In3PS3 (Cmc21); r2SCAN; ΔHf: -0.61 eV per atom
monoclinic YAl3N4 (Cm); HSE06 with spin-orbit coupling where it matters, averaged at 300 K, over all directions; average hole effective mass (HSE06): 2.90 mₑ